Simulation summary

## bare (10-10) surface of AlN, ordered monolayer of the carboxylic acid C13H26O2 (R-COOH → RCOO* + H*, R = dodecyl, H* on a surface anion)
rev-vdW-DF2 results
remark: this kind of calculation missed its lab check
energetically most favorable coverage on a per-molecule basis (out of 2.59, 3.24 and 4.32): 3.24 molecules/nm²

## bare Al(111) substrate, ordered monolayer of the carboxylic acid C13H23F3O2 (R-COOH → RCOO* + ½ H2, R = 12,12,12-trifluorododecyl)
optB88-vdW on rev-vdW-DF2 geometries results
remark: this kind of calculation missed its lab check
energetically most favorable coverage on a per-molecule basis (out of 3.63, 4.15 and 4.84): 4.15 molecules/nm²